gas-phase silylation Ni(tmeda)Cl2 + Si2H6 → Ni(tmeda)(SiH3)Cl + SiH3Cl, tmeda: tetramethylethylenediamine
functional: transition-state theory with Eckart tunneling on r2SCAN-D4//ωB97X-D3(BJ)
remark: not checked against measurements; needs a change of spin, so may be far slower
decadic logarithm of the infinite-pressure rate coefficient in cm³ s⁻¹ molecule⁻¹ for the singlet route at 100 °C: -26.7
decadic logarithm of the infinite-pressure rate coefficient in cm³ s⁻¹ molecule⁻¹ for the singlet route at 200 °C: -24.4
decadic logarithm of the infinite-pressure rate coefficient in cm³ s⁻¹ molecule⁻¹ for the singlet route at 300 °C: -22.9
decadic logarithm of the infinite-pressure rate coefficient in cm³ s⁻¹ molecule⁻¹ for the singlet route at 400 °C: -21.8

homogeneous gas-phase reaction of the Ta(N(CH<sub>3</sub>)<sub>2</sub>)5 precursor with SiH<sub>4</sub> (silylated product Ta(N(CH<sub>3</sub>)<sub>2</sub>)4(SiH<sub>3</sub>), byproduct HN(CH<sub>3</sub>)<sub>2</sub>)
functional: transition-state theory with Eckart tunneling on PBE0-D3(BJ)//ωB97X-D3(BJ)
remark: not checked against measurements
log10(k<sub>∞</sub>/cm³ molecule⁻¹ s⁻¹) at 100 °C: -28.5
log10(k<sub>∞</sub>/cm³ molecule⁻¹ s⁻¹) at 200 °C: -25.5
log10(k<sub>∞</sub>/cm³ molecule⁻¹ s⁻¹) at 300 °C: -23.4
log10(k<sub>∞</sub>/cm³ molecule⁻¹ s⁻¹) at 400 °C: -21.9

exchange reaction TiF<sub>4</sub>(g) + SiH(CH<sub>3</sub>)<sub>3</sub>(g) → TiHF<sub>3</sub>(g) + SiF(CH<sub>3</sub>)<sub>3</sub>(g)
functional: transition-state theory with Eckart tunneling on PBE0-D3(BJ)//ωB97X-D3(BJ)
remark: not checked against measurements
log10(k<sub>∞</sub>/cm³ molecule⁻¹ s⁻¹) at 100 °C: -26.5
log10(k<sub>∞</sub>/cm³ molecule⁻¹ s⁻¹) at 200 °C: -23.9
log10(k<sub>∞</sub>/cm³ molecule⁻¹ s⁻¹) at 300 °C: -22.1
log10(k<sub>∞</sub>/cm³ molecule⁻¹ s⁻¹) at 400 °C: -20.9

homogeneous gas-phase silylation step Al(C<sub>2</sub>H<sub>5</sub>)<sub>3</sub> + Si<sub>2</sub>H<sub>6</sub> → Al(C<sub>2</sub>H<sub>5</sub>)<sub>2</sub>(SiH<sub>3</sub>) + SiH<sub>3</sub>CH<sub>2</sub>CH<sub>3</sub>
functional: transition-state theory with Eckart tunneling on r2SCAN-D4//ωB97X-D3(BJ)
remark: not checked against measurements
log10(k<sub>∞</sub>/cm³ molecule⁻¹ s⁻¹) at 100 °C: -30.1
log10(k<sub>∞</sub>/cm³ molecule⁻¹ s⁻¹) at 200 °C: -26.9
log10(k<sub>∞</sub>/cm³ molecule⁻¹ s⁻¹) at 300 °C: -24.8
log10(k<sub>∞</sub>/cm³ molecule⁻¹ s⁻¹) at 400 °C: -23.3

gas-phase oxidative-addition pathway from Mo(CO)5 + CH4 to MoH(CH3)(CO)5
functional: transition-state theory with Eckart tunneling on CCSD(T)//ωB97X-D3(BJ)
remark: the same calculation in ωB97M-V missed its lab check on rates; may be far slower at low pressure; its basis overbinds saddles with such heavy atoms, so the barrier is probably too low
log10(k<sub>∞</sub>/cm³ molecule⁻¹ s⁻¹) at 100 °C: -25.3
log10(k<sub>∞</sub>/cm³ molecule⁻¹ s⁻¹) at 200 °C: -22.5
log10(k<sub>∞</sub>/cm³ molecule⁻¹ s⁻¹) at 300 °C: -20.6
log10(k<sub>∞</sub>/cm³ molecule⁻¹ s⁻¹) at 400 °C: -19.3

the gas-phase reaction Mo(CO)5 + B(OH)(OSiH3)2 → MoH(OB(OSiH3)2)(CO)5, second reactant: a molecular model of boron's hydroxyl; surface modeled: silica
functional: transition-state theory with Eckart tunneling on r2SCAN-D4//ωB97X-D3(BJ)
remark: not checked against measurements
log10(k<sub>∞</sub>/cm³ molecule⁻¹ s⁻¹) at 100 °C: -25.3
log10(k<sub>∞</sub>/cm³ molecule⁻¹ s⁻¹) at 200 °C: -23.3
log10(k<sub>∞</sub>/cm³ molecule⁻¹ s⁻¹) at 300 °C: -21.9
log10(k<sub>∞</sub>/cm³ molecule⁻¹ s⁻¹) at 400 °C: -20.9

the gas-phase protolysis CoCp(CO)2 + N2H4 → Co(NH2NH)(CO)2 + CpH
functional: transition-state theory with Eckart tunneling on PBE0-D3(BJ)//ωB97X-D3(BJ)
remark: the same calculation in ωB97M-V missed its lab check on rates
log10(k<sub>∞</sub>/cm³ molecule⁻¹ s⁻¹) at 100 °C: -33.1
log10(k<sub>∞</sub>/cm³ molecule⁻¹ s⁻¹) at 200 °C: -29.3
log10(k<sub>∞</sub>/cm³ molecule⁻¹ s⁻¹) at 300 °C: -26.7
log10(k<sub>∞</sub>/cm³ molecule⁻¹ s⁻¹) at 400 °C: -24.9

gas-phase reaction SiCl(CH3)3 + SiF(OSiH3)3 → SiF(CH3)3 + SiCl(OSiH3)3, second reactant: a molecular model of a fluoride; surface modeled: silica
functional: transition-state theory with Eckart tunneling on ωB97M-V//ωB97X-D3(BJ)
remark: not checked against measurements
log10(k<sub>∞</sub>/cm³ molecule⁻¹ s⁻¹) at 100 °C: -36.6
log10(k<sub>∞</sub>/cm³ molecule⁻¹ s⁻¹) at 200 °C: -32.2
log10(k<sub>∞</sub>/cm³ molecule⁻¹ s⁻¹) at 300 °C: -29.3
log10(k<sub>∞</sub>/cm³ molecule⁻¹ s⁻¹) at 400 °C: -27.2

gas-phase protolysis MoOCl4 + (CH3)3CNH2 → MoO((CH3)3CNH)Cl3 + HCl
functional: transition-state theory with Eckart tunneling on ωB97M-V//ωB97X-D3(BJ)
remark: this method missed its lab check on rates
log10(k<sub>∞</sub>/cm³ molecule⁻¹ s⁻¹) at 100 °C: -19.0
log10(k<sub>∞</sub>/cm³ molecule⁻¹ s⁻¹) at 200 °C: -18.2
log10(k<sub>∞</sub>/cm³ molecule⁻¹ s⁻¹) at 300 °C: -17.7
log10(k<sub>∞</sub>/cm³ molecule⁻¹ s⁻¹) at 400 °C: -17.3

gas-phase abstraction CuCl + H → Cu + HCl
functional: transition-state theory with Eckart tunneling on CCSD(T)//ωB97X-D3(BJ)
remark: not checked against measurements; in ωB97M-V at 300 °C it's limited by collisions, so only an upper bound; a large T1 diagnostic; overstated, as the saddle lies below the reactants; its basis overbinds saddles with such heavy atoms, so the barrier is probably too low
log10(k<sub>∞</sub>/cm³ molecule⁻¹ s⁻¹) at 100 °C: -8.7
log10(k<sub>∞</sub>/cm³ molecule⁻¹ s⁻¹) at 200 °C: -8.6
log10(k<sub>∞</sub>/cm³ molecule⁻¹ s⁻¹) at 300 °C: -8.6
log10(k<sub>∞</sub>/cm³ molecule⁻¹ s⁻¹) at 400 °C: -8.6

exchange reaction BBr<sub>3</sub>(g) + AlH<sub>3</sub>(g) → BHBr<sub>2</sub>(g) + AlH<sub>2</sub>Br(g)
functional: transition-state theory with Eckart tunneling on CCSD(T)//ωB97X-D3(BJ)
remark: not checked against measurements; in ωB97M-V at 300 °C it's limited by collisions, so only an upper bound; overstated, as the saddle lies below the reactants; its basis overbinds saddles with such heavy atoms, so the barrier is probably too low
log10(k<sub>∞</sub>/cm³ molecule⁻¹ s⁻¹) at 100 °C: -9.4
log10(k<sub>∞</sub>/cm³ molecule⁻¹ s⁻¹) at 200 °C: -9.3
log10(k<sub>∞</sub>/cm³ molecule⁻¹ s⁻¹) at 300 °C: -9.3
log10(k<sub>∞</sub>/cm³ molecule⁻¹ s⁻¹) at 400 °C: -9.2

abstraction SiF<sub>4</sub>(g) + H(g) → SiF<sub>3</sub>(g) + HF(g)
functional: transition-state theory with Eckart tunneling on r2SCAN-D4//ωB97X-D3(BJ)
log10(k<sub>∞</sub>/cm³ molecule⁻¹ s⁻¹) at 100 °C: -31.8
log10(k<sub>∞</sub>/cm³ molecule⁻¹ s⁻¹) at 200 °C: -27.1
log10(k<sub>∞</sub>/cm³ molecule⁻¹ s⁻¹) at 300 °C: -24.0
log10(k<sub>∞</sub>/cm³ molecule⁻¹ s⁻¹) at 400 °C: -21.8

homogeneous gas-phase silylation step SiHCl<sub>3</sub> + SiH<sub>4</sub> → SiH<sub>3</sub>SiHCl<sub>2</sub> + HCl
functional: transition-state theory with Eckart tunneling on ωB97M-V//ωB97X-D3(BJ)
remark: not checked against measurements
log10(k<sub>∞</sub>/cm³ molecule⁻¹ s⁻¹) at 100 °C: -48.7
log10(k<sub>∞</sub>/cm³ molecule⁻¹ s⁻¹) at 200 °C: -41.0
log10(k<sub>∞</sub>/cm³ molecule⁻¹ s⁻¹) at 300 °C: -36.0
log10(k<sub>∞</sub>/cm³ molecule⁻¹ s⁻¹) at 400 °C: -32.4

gas-phase reaction between SiCl<sub>4</sub> and SiH<sub>3</sub> yielding SiCl<sub>3</sub> and SiH<sub>3</sub>Cl by abstraction
functional: transition-state theory with Eckart tunneling on CCSD(T)//ωB97X-D3(BJ)
remark: this method's rates of abstraction were about tenfold off measurements
log10(k<sub>∞</sub>/cm³ molecule⁻¹ s⁻¹) at 100 °C: -23.2
log10(k<sub>∞</sub>/cm³ molecule⁻¹ s⁻¹) at 200 °C: -20.9
log10(k<sub>∞</sub>/cm³ molecule⁻¹ s⁻¹) at 300 °C: -19.3
log10(k<sub>∞</sub>/cm³ molecule⁻¹ s⁻¹) at 400 °C: -18.2

gas-phase oxidative addition Mo(CH2CHCH2)Cp(CO) + H2O → MoH(CH2CHCH2)Cp(OH)(CO)
functional: transition-state theory with Eckart tunneling on PBE0-D3(BJ)//ωB97X-D3(BJ)
remark: the same calculation in ωB97M-V missed its lab check on rates; part of the path wasn't followed, so the barrier may be higher; may be far slower at low pressure
log10(k<sub>∞</sub>/cm³ molecule⁻¹ s⁻¹) at 100 °C: -17.0
log10(k<sub>∞</sub>/cm³ molecule⁻¹ s⁻¹) at 200 °C: -16.4
log10(k<sub>∞</sub>/cm³ molecule⁻¹ s⁻¹) at 300 °C: -16.0
log10(k<sub>∞</sub>/cm³ molecule⁻¹ s⁻¹) at 400 °C: -15.6

gas-phase reaction Si(OCH3)3(CH2CH2CH3) + Si(CH3)(OSiH3)3 → Si(CH3)(OCH3)2(CH2CH2CH3) + Si(OCH3)(OSiH3)3, second reactant: a molecular model of a methyl; surface modeled: a low-k organosilicate
functional: transition-state theory with Eckart tunneling on PBE0-D3(BJ)//ωB97X-D3(BJ)
remark: not checked against measurements
log10(k<sub>∞</sub>/cm³ molecule⁻¹ s⁻¹) at 100 °C: -48.0
log10(k<sub>∞</sub>/cm³ molecule⁻¹ s⁻¹) at 200 °C: -41.8
log10(k<sub>∞</sub>/cm³ molecule⁻¹ s⁻¹) at 300 °C: -37.7
log10(k<sub>∞</sub>/cm³ molecule⁻¹ s⁻¹) at 400 °C: -34.8

the gas-phase oxidative addition RhCl3 + NH3 → RhH(NH2)Cl3
functional: transition-state theory with Eckart tunneling on ωB97M-V//ωB97X-D3(BJ)
remark: this method missed its lab check on rates; a ground state's spin is unsure; needs a change of spin, so may be far slower; may be far slower at low pressure; the pair may be trapped as a complex
log10 of the triplet-channel high-pressure limiting rate coefficient in cm³ molecule⁻¹ s⁻¹ at 100 °C: -24.1
log10 of the triplet-channel high-pressure limiting rate coefficient in cm³ molecule⁻¹ s⁻¹ at 200 °C: -21.8
log10 of the triplet-channel high-pressure limiting rate coefficient in cm³ molecule⁻¹ s⁻¹ at 300 °C: -20.2
log10 of the triplet-channel high-pressure limiting rate coefficient in cm³ molecule⁻¹ s⁻¹ at 400 °C: -19.1

the gas-phase reaction Si(CH3)3(NHSi(CH3)3) + SiCl(OSiH3)3 → SiCl(CH3)3 + Si(CH3)3(NHSi(OSiH3)3), second reactant: a molecular model of a chloride; surface modeled: silica
functional: transition-state theory with Eckart tunneling on PBE0-D3(BJ)//ωB97X-D3(BJ)
remark: not checked against measurements; part of the path wasn't followed, so the barrier may be higher
log10(k<sub>∞</sub>/cm³ molecule⁻¹ s⁻¹) at 100 °C: -30.1
log10(k<sub>∞</sub>/cm³ molecule⁻¹ s⁻¹) at 200 °C: -27.8
log10(k<sub>∞</sub>/cm³ molecule⁻¹ s⁻¹) at 300 °C: -26.2
log10(k<sub>∞</sub>/cm³ molecule⁻¹ s⁻¹) at 400 °C: -25.1

exchange reaction NbCl<sub>5</sub>(g) + AlH(CH<sub>3</sub>)<sub>2</sub>(g) → NbHCl<sub>4</sub>(g) + Al(CH<sub>3</sub>)<sub>2</sub>Cl(g)
functional: transition-state theory with Eckart tunneling on PW6B95-D3(BJ)//ωB97X-D3(BJ)
remark: not checked against measurements; in ωB97M-V at 300 °C it's limited by collisions, so only an upper bound; overstated, as the saddle lies below the reactants
log10(k<sub>∞</sub>/cm³ molecule⁻¹ s⁻¹) at 100 °C: -9.5
log10(k<sub>∞</sub>/cm³ molecule⁻¹ s⁻¹) at 200 °C: -9.4
log10(k<sub>∞</sub>/cm³ molecule⁻¹ s⁻¹) at 300 °C: -9.4
log10(k<sub>∞</sub>/cm³ molecule⁻¹ s⁻¹) at 400 °C: -9.4

exchange reaction SiCl(CH<sub>3</sub>)<sub>3</sub>(g) + BH<sub>3</sub>(g) → SiHCl(CH<sub>3</sub>)<sub>2</sub>(g) + BH<sub>2</sub>CH<sub>3</sub>(g)
functional: transition-state theory with Eckart tunneling on PBE0-D3(BJ)//ωB97X-D3(BJ)
remark: not checked against measurements
log10(k<sub>∞</sub>/cm³ molecule⁻¹ s⁻¹) at 100 °C: -18.5
log10(k<sub>∞</sub>/cm³ molecule⁻¹ s⁻¹) at 200 °C: -17.6
log10(k<sub>∞</sub>/cm³ molecule⁻¹ s⁻¹) at 300 °C: -16.9
log10(k<sub>∞</sub>/cm³ molecule⁻¹ s⁻¹) at 400 °C: -16.4

gas-phase protolysis Ru(CH3)Cp(CO)2 + CH3OH → Ru(CH3O)Cp(CO)2 + CH4
functional: transition-state theory with Eckart tunneling on r2SCAN-D4//ωB97X-D3(BJ)
remark: the same calculation in ωB97M-V missed its lab check on rates
log10(k<sub>∞</sub>/cm³ molecule⁻¹ s⁻¹) at 100 °C: -38.9
log10(k<sub>∞</sub>/cm³ molecule⁻¹ s⁻¹) at 200 °C: -33.7
log10(k<sub>∞</sub>/cm³ molecule⁻¹ s⁻¹) at 300 °C: -30.3
log10(k<sub>∞</sub>/cm³ molecule⁻¹ s⁻¹) at 400 °C: -27.9

the gas-phase reaction Si(CH3)3(OCH3) + SiH3OH → Si(CH3)3(OSiH3) + CH3OH, second reactant: a molecular model of a lone silanol, in its smallest model; surface modeled: silica
functional: transition-state theory with Eckart tunneling on PBE0-D3(BJ)//ωB97X-D3(BJ)
remark: not checked against measurements
log10(k<sub>∞</sub>/cm³ molecule⁻¹ s⁻¹) at 100 °C: -29.7
log10(k<sub>∞</sub>/cm³ molecule⁻¹ s⁻¹) at 200 °C: -26.7
log10(k<sub>∞</sub>/cm³ molecule⁻¹ s⁻¹) at 300 °C: -24.8
log10(k<sub>∞</sub>/cm³ molecule⁻¹ s⁻¹) at 400 °C: -23.4

gas-phase silyl group transfer between TiI4 and SiH2Cl2 producing Ti(SiHCl2)I3 and HI
functional: transition-state theory with Eckart tunneling on ωB97M-V//ωB97X-D3(BJ)
remark: not checked against measurements
log10(k<sub>∞</sub>/cm³ molecule⁻¹ s⁻¹) at 100 °C: -39.6
log10(k<sub>∞</sub>/cm³ molecule⁻¹ s⁻¹) at 200 °C: -34.1
log10(k<sub>∞</sub>/cm³ molecule⁻¹ s⁻¹) at 300 °C: -30.5
log10(k<sub>∞</sub>/cm³ molecule⁻¹ s⁻¹) at 400 °C: -28.0

the gas-phase protolysis MoO2Br2 + CH3OH → MoO2(CH3O)Br + HBr
functional: transition-state theory with Eckart tunneling on PBE0-D3(BJ)//ωB97X-D3(BJ)
remark: the same calculation in ωB97M-V missed its lab check on rates
log10(k<sub>∞</sub>/cm³ molecule⁻¹ s⁻¹) at 100 °C: -18.7
log10(k<sub>∞</sub>/cm³ molecule⁻¹ s⁻¹) at 200 °C: -17.8
log10(k<sub>∞</sub>/cm³ molecule⁻¹ s⁻¹) at 300 °C: -17.1
log10(k<sub>∞</sub>/cm³ molecule⁻¹ s⁻¹) at 400 °C: -16.6